First-principles data

compound  space group  case  method  remark  result
Pb8S2Se5Te  Pm, monoclinic  -  DFT (LDA)  doubtful: it includes the strain energy of another functional's geometry  formation enthalpy -0.49 eV atom⁻¹
hafnium scandium nitride HfSc3N4  Pm-3m, cubic  uniaxial [001] strain of -1.5%  RPBE  -  volume per atom 11.6 Å³/atom